Computed values

Compound & Symmetry & System & Functional & Remark & Result \\
\hline
gaseous InPhCl2 & - & name: dichloro(phenyl)indium & binary-encounter-Bethe (BEB) theory on Hartree-Fock orbitals with an ωB97M-V threshold & this method missed its lab check & peak total electron-impact ionisation cross-section 21.5 Å² \\
wurtzite GaN & P63mc & Fe on Ga's site next to interstitial N, charge +1, spin 5/2, about C1 symmetry, nucleus: Fe with 5 N at 1.90 to 2.03 Å, part of the defect and with the most spin & HSE06 & transition-metal guests' couplings missed their lab check; a state with opposed spins is lower; not HSE06's ground state; the orbital term is left out, and may be large & ⁵⁷Fe hyperfine coupling constant A_1 (principal values A_1, A_2, A_3 in order of increasing magnitude) -7.47 MHz; intermediate-magnitude eigenvalue of the iron-57 hyperfine A-tensor -12.2 MHz; largest-magnitude principal value of the ⁵⁷Fe hyperfine tensor -15.2 MHz; core spin-polarisation part of the isotropic HFCC a_iso of ⁵⁷Fe -24.6 MHz \\
amorphous In-Ga oxide (In:Ga = 3:1) & - & O atom (bonded to 3 In and 1 Ga; 3.40 Å from the defect) at interstitial H (charge -1; as H on metal; nearest metals In at 1.8 Å, In at 1.9 Å, Ga at 2.8 Å, In at 3.1 Å and In at 3.4 Å) & HSE06 on r²SCAN geometries & such values missed their lab check; a learned potential made the glass; usually not the lowest form at this charge & NQCC C_Q for ¹⁷O -2.49 MHz \\
monoclinic HfO2 & - & carbon–lanthanum defect pair (C_O–La_Hf), charge 0, spin 1/2, on the O site with 4 Hf at a mean 2.20 Å, about C1 symmetry, nucleus: O with 4 Hf at 2.20 to 2.22 Å, 2.7 Å from the atom with the most spin & HSE06 & - & p contribution to the site's PAW-sphere spin magnetisation 0.009 electrons \\
β-PbF2(111) & - & reaction Pb(CH3)2* → Pb vacancy + Pb(CH3)2(g) at a top Pb atom (originally bonded to 7 F), 1.35 nm² cell & r²SCAN+rVV10 & not checked against measurements; may include a rearrangement of the surface; the vacancy's form may be peculiar to r2SCAN+rVV10 & ΔE_des of the etch product 0.97 eV \\
the gas-phase protolysis VCl4 + (CH3)3CNH2 → V((CH3)3CNH)Cl3 + HCl & - & - & ωB97X-D3(BJ) & - & ΔS‡(298 K, 1 bar) relative to separated reactants on the doublet surface -167.6 J/(mol K); ΔZPVE from the separated reactants to the doublet TS -11.0 kJ mol⁻¹ \\
grain-boundary diffusion of Ge along the (10-12)[1-210] symmetric tilt boundary of hcp Ru & - & - & PBEsol & the same calculation in r2SCAN missed its lab check; may depend on the cell's width & diffusion barrier of the Ge interstitial or interstitialcy along [10-1-1] 2.46 eV \\
CHOH adsorbed on Rh(111) precovered with 1.9 (MeCp) per nm² & - & 1.57 nm² cell & r²SCAN+rVV10//rev-vdW-DF2 & the same calculation in rev-vdW-DF2 missed its lab check on clean surfaces; the slab's lower magnetic state isn't used; the clean surface's cell may differ in width & adsorption energy relative to that on the clean surface (positive = destabilized) 0.03 eV \\
wurtzite AlN & - & germanium–titanium defect pair (Ge_Al–Ti_Al), charge +1, spin 1/2, about Cs symmetry, nucleus: Ti with 4 N at 1.95 to 2.11 Å, part of the defect and with the most spin & HSE06 & transition-metal guests' couplings missed their lab check; the orbital term is left out, and may be large & ⁴⁷Ti anisotropic hyperfine coupling b (A∥ = a + 2b) 15.6 MHz \\
aqueous cleavage of the Si-As bond of SiH2(OH)-AsH2 (a cluster model of arsenic-doped silicon) by F⁻ with NH4⁺ & - & 3 further explicit waters, etchant at 1 mol/L, its parts already together, associative path & LC-ωPBE-D3(BJ)/SMD//B3LYP-D4 & this method missed its lab check & ΔG_PC relative to isolated reactants (T = 25 °C) -31.2 kJ mol⁻¹ \\
bare germanium (001) surface with a 2×1 reconstruction & - & band of the antisymmetric As-H stretch of AsH2 bonded to Ge (one mode per cell) at the reacting site after the step AsH3(g) → AsH2* + H* (at the two atoms of one dimer (bare Ge and bare Ge)), 2.6 nm² cell & PBEsol & the product may have lower forms & mean length of the bonds involved in the stretch 1.537 Å \\
the gas-phase dissociation SiEt(OMe)3 → SiEt(OMe)2 + OCH3 & - & - & CCSD(T)//ωB97X-D3(BJ) & not checked against measurements & energy required to break the bond at T = 0 K 5.33 eV \\
O vacancy near the amorphous Hf0.5Zr0.5O2/amorphous SiO2 interface & - & 1.2 Å into the amorphous Hf0.5Zr0.5O2 from interface 1 & HISS & one site in one model; a metastable level in HSE06; the same calculation in HSE06 missed its lab check & (+1/0) charge transition level above the a-Hf0.5Zr0.5O2 VBM 4.37 eV \\
Pt2Al3 & P-3m1 & self-supporting film (orientation (0001), thickness 3.11 nm), 30 atomic layers, both faces Al-terminated and cut 0.97 Å above the next Pt layer & RPBE on rescaled r²SCAN geometries & this method missed its lab check on elements' work functions & workfunction ϕ 4.16 eV \\
hydroxylated wurtzite ZnO(0001) (5.6 bridging OH/nm²) & - & surface Zn atom (bonded to 3 O, and to Zn of the adsorbate; 1.4 Å below the adsorbate-free surface's top heavy atom) beside intact adsorbed ZnEt2, coverage 0.92 per nm² & HSE06 ΔSCF on r²SCAN+rVV10 geometries & its lab check passed, but had no case like this; the slab has an unscreened polarization field; the slab's own field lowers the top's lines by roughly 0.2 eV against the substrate's; at best metastable, as a reacted form is lower; a bond of the surface opens & Zn 2p3/2 BE shift from the substrate signal 0.62 eV \\
amorphous indium gallium zinc oxide with an atomic ratio of In:Ga:Zn = 2:3:1 & - & nearest metal to an H on metal at an O vacancy holding one H (charge -1; with two electrons trapped on metals) & LAK ΔSCF on r²SCAN geometries & not checked against measurements; a learned potential made the glass; most sites may ionize in a larger cell; some sites aren't minima in HSE06; some sites include a lasting rearrangement of the glass; most sites are probably less stable than at charge +1 & 1σ spread of the Ga 2p core-level binding-energy shift over 21 sites where that atom is Ga 0.32 eV \\
zinc-blende InP & F-43m & P on In's site next to P on In's site, charge +2, atom: P with 4 P at 2.23 to 2.26 Å, part of the defect & HSE06 ΔSCF on r²SCAN geometries & such values missed their lab check, which had only other elements; one k-point can split like atoms by about 0.3 eV & ΔBE(P 2p) vs. defect-free bulk 3.11 eV \\
amorphous indium gallium zinc oxide with an atomic ratio of In:Ga:Zn = 1:1:4 & - & O atom (bonded to 1 In and 3 Zn; 3.52 Å from the defect) at an O vacancy holding two H (charge +2; as one H on metal and a hydroxyl; the missing O was bonded to 2 In and 2 Zn; nearest metals In at 1.9 Å, Zn at 2.1 Å, Zn at 2.2 Å, Ga at 3.1 Å and In at 3.2 Å) & HSE06 on r²SCAN geometries & such values missed their lab check; a learned potential made the glass & NQCC C_Q for ¹⁷O 2.55 MHz \\
Ga-Zn-O in the amorphous phase (Ga:Zn at. ratio 5:1) & - & O atom (bonded to 2 Ga; 2.38 Å from the defect) at interstitial H (charge -1; as a hydroxyl; nearest metals Zn at 2.5 Å, Ga at 2.5 Å, Zn at 2.6 Å, Ga at 2.8 Å and Ga at 3.0 Å) & HSE06 on r²SCAN geometries & such values missed their lab check; a learned potential made the glass; metals trap two of the electrons & NQCC C_Q for ¹⁷O 5.81 MHz \\
amorphous indium gallium zinc oxide with an atomic ratio of In:Ga:Zn = 3:1:1 & - & O atom (of those within 4 Å) whose 1s level changes most at an O vacancy (charge 0) & LAK with a full core hole on r²SCAN geometries & such values missed their lab check; a learned potential made the glass; some sites may ionize in a larger cell; some sites aren't minima in HSE06; some sites include a lasting rearrangement of the glass & shift in the O K-edge absorption threshold from that of the same atom with no defect, average of 31 sites -0.35 eV; minimum signed shift among 31 sites of the O K-edge NEXAFS onset from that of the same atom in the defect-free cell -1.07 eV; ΔE_onset (O K-edge XAS, same atom with defect minus without, max over 31 sites) 0.19 eV; 1σ(ΔE_onset) for O K-edge absorption over 31 sites 0.27 eV; O K-edge XANES onset energy shift with respect to the same atom in the defect-free host, averaged over the 3 sites where the absorber is bonded to 2 In and 1 Ga -0.46 eV; per-atom defect-induced shift of the O K-edge onset, averaged over the 3 O sites coordinated by 2 In, 1 Ga and 1 Zn -0.29 eV \\
solid Cr(C2HF2N)(CO)5 (C2HF2N has SMILES [C-]#[N+]C(F)F) & - & molecular crystal, space group P-1, 2 formula units per primitive cell & PBE0-D4//rev-vdW-DF2 & the same calculation in rev-vdW-DF2 missed its lab check on differences between like compounds & energy of sublimation in the static-lattice approximation 87.5 kJ mol⁻¹; heat of sublimation at 298 K 81.6 kJ mol⁻¹; DFT-D4 dispersion term in the electronic sublimation energy 88.8 kJ mol⁻¹ \\
amorphous indium gallium zinc oxide with an atomic ratio of In:Ga:Zn = 1:3:2 & - & H atom (of a hydroxyl; nearest O at 0.971 and 2.34 Å; its O has Zn at 2.06 Å (which has 4 O), Ga at 2.07 Å (6 O), In at 2.50 Å (4 O)) at interstitial H (charge -1; as a hydroxyl; nearest metals Ga at 2.4 Å, Zn at 2.5 Å, In at 2.6 Å, Zn at 2.8 Å and Zn at 2.8 Å) & HSE06 on r²SCAN geometries & such values missed their lab check, which had only other elements; a learned potential made the glass; metals trap two of the electrons, and in HSE06 such forms are almost never as stable as charge +1 & nuclear quadrupole coupling constant C_Q of ²H 0.289 MHz; quadrupole asymmetry parameter η 0.03 \\
MoCp2Cl2 adsorbed on Mo(110) precovered with 6.8 Cl per nm² & - & 1.75 nm² cell & rev-vdW-DF2 & this method missed its lab check on clean surfaces; an adsorbed state may be short-lived & ΔE_ads (negative for stable adsorption) -1.47 eV \\
polar orthorhombic (Pca21) Hf0.5Zr0.5O2 with Mg on 6.25% of the cation sites and compensating vacancies on 3.12% of the O sites & - & (111) film at -2% biaxial strain, one quasi-random Hf15Zr15Mg2O62 cell, uniform polarization reversal with oxygen crossing the cation planes, through Pbcm & r²SCAN+rVV10 & - & V_TS per cation 32.36 Å3; computed energy gap (at the transition state) 3.9 eV \\